DFT results

r²SCAN run on V_O + 2 H near the a-HfO2/a-SiO2 interface, a-HfO2 side of interface 1, d = 0.3 Å (remark: one site in one model; a lower structure may be missing; not checked against measurements) finished: binding energy (positive if bound) relative to 2 separate atoms of interstitial H 4.0 Å into the amorphous SiO2 (Fermi level at mid-gap of amorphous HfO2) = 2.02 eV